Simulation summary

Calculations on Na on Sc's site in cubic Sc2O3 (on the 8a site with 6 O neighbours at a mean 2.12 Å) with DD-RSH-CAM (remark: a charge may not be stable) yield a zero phonon line (electron capture at charge -1) of 5.16 eV, a relaxation energy (electron capture at charge -1) of 1.51 eV, a mean phonon energy (electron capture at charge -1) of 59 meV, a lower bound on the Huang Rhys factor (electron capture at charge -1) of 25.6, a classical barrier to nonradiative capture (electron capture at charge -1) of 2.21 eV and an emission peak if radiative (electron capture at charge -1) of 3.65 eV.
With RPBE, we obtain for diffusion of the pair of substitutional S and a vacancy on Al sites along the (211) twin boundary in θ-CuAl2 (remark: not checked against measurements; a lower path may exist) a migration barrier (along [01-1]) of 0.71 eV, a migration barrier (in the plane, perpendicular to [01-1]) of 0.71 eV, a migration barrier in the easiest direction minus the bulk's of -0.09 eV and a migration barrier in the easiest direction minus the bulk's, plus the segregation energy of -0.60 eV.
With r2SCAN+rVV10, we obtain for the removal of one surface atom as WO2F2(g) on pristine monoclinic WO₃(001) slab after swapping 1.8 O atoms per nm² for 2 F atoms each (1.08 nm² surface cell) (remark: not checked against measurements; an upper bound) a removal energy (at the easiest site found, with any ligands taken from the surface) of 3.94 eV.
With LC-ωPBE-D3(BJ)/SMD//B3LYP-D4, we obtain for the aqueous oxidation of the Si-Ge bond of Si(OH)2-Ge on an edge of a ten-atom cage cut from silicon and capped with H, as on a (100) face, with Si elsewhere (a cluster model of SiGe) by H2O2 (stepwise oxidation mechanism, 3 additional explicit waters, etchant concentration 1 mol/L) (remark: this method missed its lab check; ωB97M-V's barriers for Ge and SiGe are far above those from measured etch rates) a Gibbs energy barrier at 25 °C (largest rise from the reactants or any minimum reached first) of 102.1 kJ/mol and a log10 of the Eyring rate per bond in s⁻¹ (25 °C, 1 mol/L of etchant) of -5.1.
Calculations on an antimony dopant on a magnesium site (Sb(Mg)) in ordered Mg₀.₅Zn₀.₅Se (P-4m2) (alloy with an ordered atomic arrangement) with r2SCAN+rVV10 with HSE06 band edges (remark: such peaks were too low in GaN) yield an emission peak if radiative (hole capture at charge 0) of 1.32 eV.
With HSE06 on r2SCAN geometries, we obtain for the recoil ejection of SiBr3 from the surface of Br-modified Si(100) (13.5 Br atoms/nm² added to the clean p(2×2) buckled-dimer surface) (SiBr₃ recoiling as a unit along the outward normal, bound to the surface by 1 Si–Si bond, its Si initially 2.04 Å below the uppermost atom, 1.18 nm² supercell at 0 K) (remark: the same calculation in r2SCAN missed its lab check on differences between elements' cohesive energies) a frozen-atom removal energy (to take neutral SiBr3 far away with every atom frozen) of 2.30 eV.
Calculations on the removal of one surface atom as SnBr4(g) on hydroxylated rutile SnO₂(110) bearing 4.7 terminal and 4.7 bridging OH nm⁻², in which Br has replaced 9.3 OH nm⁻² (1.29 nm² surface cell) with rev-vdW-DF2//r2SCAN+rVV10 (remark: not checked against measurements; an upper bound; sensitive to the slab's thickness) yield a removal energy (at the easiest site found, with any ligands taken from the surface) of 1.74 eV.
Calculations on an O atom (bonded to 2 In and 2 Zn; 2.89 Å from the defect) at an O vacancy (charge 0; the missing O was bonded to 1 In and 2 Zn; nearest metals Zn at 1.4 Å, Zn at 1.7 Å, In at 1.9 Å, Zn at 3.4 Å and Zn at 3.5 Å) in amorphous In-Zn oxide (In:Zn = 1:1) with HSE06 on r2SCAN geometries (remark: such values missed their lab check; a learned potential made the glass; the sign means little, as η is near 1) yield a quadrupole coupling C_Q of ¹⁷O of 1.25 MHz.